DFT results

* PtSn2Te3S2Se (P3m1, trigonal): DFT (LDA) (remark: doubtful: it includes the strain energy of another functional's geometry) ΔH_f -0.26 eV/atom